V5FeO12 (P1, no. 1)
functional: r2SCAN+U
magnetization: 0.34 T

discandium carbide (Cmcm, no. 63)
functional: r²SCAN
magnetization: 0.039 T
spin polarization P at the Fermi energy: -17 %

GdS2H2Cl (P2_1/m, no. 11)
functional: r2SCAN+rVV10
magnetization: 0.78 T

La3AlGe (C2/m)
functional: r²SCAN
magnetization: 0.078 T
spin polarization P at the Fermi energy: 48 %